DFT results

We ran r2SCAN+D4 on RhBi3 (Pnma) and found that its resistivity scaling figure of merit ρ_0 × λ (worst axis) is 30.5 10⁻¹⁶ Ω m² and its ratio of the largest to the intermediate principal plasma frequency is 1.4.
When RhTe3 (Pnma) is calculated with r2SCAN+D4, the resistivity scaling figure of merit ρ_0 × λ (worst axis) is 140.1 10⁻¹⁶ Ω m² and the ratio of the largest to the intermediate principal plasma frequency is 2.8.